Computed values

When the reaction Al(CH3CH(CH2)CH3)(EtCp)* → Al(CH3CH(CH2)CH3)* + (EtCp)* on Al/Co-terminated CoAl(110) is calculated with RPBE//rev-vdW-DF2 (remark: the program warned about an electronic state), the forward activation barrier from the adsorbed reactant is 0.15 eV.
We ran optB88-vdW//rev-vdW-DF2 on SiH$_{3}$SiHSiH$_{3}$* → SiH$_{3}$SiH* + SiH$_{3}$* on Si-terminated C54-TiSi$_{2}$(111) (remark: the same calculation in rev-vdW-DF2 missed its lab check; the saddle has no imaginary mode on a rigid slab) and found that its forward activation barrier from the adsorbed reactant is 0.59 eV.
We ran RPBE//rev-vdW-DF2 on the reaction MoCp(CO)2(NO)* → Mo(CO)2(NO)* + (Cp)* on Mo(110) precovered with 1.7 (Cp) per nm² (1.75 nm² cell) (remark: an adsorbed state may be short-lived; it may split as it lands; the barrier may be too high, as the path starts above the reactants' lowest state) and found that its forward activation barrier from the adsorbed reactant is 3.23 eV.
We ran r2SCAN+rVV10//rev-vdW-DF2 on CHC(CH)N(ads) → CHCCH(ads) + N(ads) on CoSi$_{2}$(111) (Si termination, Si precoverage 16.1 nm⁻²) (1.12 nm² cell) (remark: the same calculation in rev-vdW-DF2 missed its lab check on clean surfaces' barriers) and found that its forward activation barrier from the adsorbed reactant is 1.01 eV and its change in transition-state energy from the clean surface, with both energies relative to the gas is 0.72 eV.
We ran rev-vdW-DF2 on CH$_{3}$C(CH$_{2}$)OH* dissociation to CH$_{3}$C(CH)OH* + H* on Si-terminated RhSi(011), a MnP-type structure indexed with b < a < c (remark: this method missed its lab check) and found that its forward activation barrier from the adsorbed reactant is 0.67 eV and its TS energy vs. gas-phase reactant is -0.43 eV.
When CHCHCHCHCHCHCC* dissociation into CHCHCHCC* and CHCHCH* on Cu(111) is calculated with RPBE//rev-vdW-DF2, the forward activation barrier from the adsorbed reactant is 1.29 eV.
We ran RPBE//rev-vdW-DF2 on the reaction CH2C(C)C(C)CH2* → 2 CH2CC* on Ru(10-15) and found that its forward activation barrier from the adsorbed reactant is 0.81 eV.
We ran optB88-vdW//rev-vdW-DF2 on SiHCl(ads) → SiH(ads) + Cl(ads) on Si-terminated tetragonal MoSi$_{2}$(112) (remark: the same calculation in rev-vdW-DF2 missed its lab check) and found that its forward activation barrier from the adsorbed reactant is 0.28 eV.
We ran r2SCAN+rVV10//rev-vdW-DF2 on the reaction Ta(NH3)F2* → Ta(NH3)F* + F* on N-terminated ε-TaN(10-11) (remark: the same calculation in rev-vdW-DF2 missed its lab check) and found that its forward activation barrier from the adsorbed reactant is 0.97 eV.
We ran RPBE//rev-vdW-DF2 on AlClI* → AlI* + Cl* on Al/Sc-terminated Al$_{3}$Sc(111) and found that its forward activation barrier from the adsorbed reactant is 0.17 eV.
We ran r2SCAN+rVV10//rev-vdW-DF2 on the dissociation step *CH$_{2}$NH$_{2}$ → *CH$_{2}$ + *NH$_{2}$ on the (100) facet of HfN terminated by both Hf and N (remark: the same calculation in rev-vdW-DF2 missed its lab check; the program warned about an electronic state) and found that its forward activation barrier from the adsorbed reactant is 1.01 eV.
We ran optB88-vdW//rev-vdW-DF2 on the reaction cyclo[CH(SiCl3)CHCHCHCH]* → (Cp)* + SiCl3* on Ni/Si-terminated NiSi(010) (axes b < a < c) (remark: the same calculation in rev-vdW-DF2 missed its lab check) and found that its forward activation barrier from the adsorbed reactant is 1.77 eV and its TS energy vs. gas-phase reactant is -0.51 eV.
We ran rev-vdW-DF2 on the CH$_{3}$CNHCH$_{3}$* → CH$_{3}$CNHCH$_{2}$* + H* step on the Ni-terminated δ-Ni$_{2}$Si(100) slab (axes b < a < c) (remark: this method missed its lab check) and found that its forward activation barrier from the adsorbed reactant is 0.71 eV.
We ran rev-vdW-DF2 on the SiH$_{2}$Cl* ⟶ SiH$_{2}$* + Cl* dissociation on the mixed Ru/Si-terminated (110) facet of RuSi (CsCl type) (remark: this method missed its lab check) and found that its forward activation barrier from the adsorbed reactant is 0.78 eV.
When the elementary step IrF$_{6}$* → IrF$_{5}$* + F* on NH-covered Ir(111) with 5.8 preadsorbed NH per nm² (1.03 nm² cell) is calculated with r2SCAN+rVV10//rev-vdW-DF2 (remark: the same calculation in rev-vdW-DF2 missed its lab check on clean surfaces' barriers; the layer rearranges into a higher form than its reference, and a lower one may exist), the forward activation barrier from the adsorbed reactant is 0.52 eV, the TS energy vs. gas-phase reactant is -3.42 eV and the change in transition-state energy from the clean surface, with both energies relative to the gas is -0.67 eV.
We ran r2SCAN+rVV10//rev-vdW-DF2 on the reaction Rh(C2H4)2(Cp)* → Rh(cyclo[CCHCHCHCH])(C2H4)2* + H* on Rh(211) precovered with 15.7 H per nm² (1.78 nm² cell) (remark: the same calculation in rev-vdW-DF2 missed its lab check on clean surfaces' barriers; the slab's lower magnetic state isn't used) and found that its forward activation barrier from the adsorbed reactant is 0.43 eV.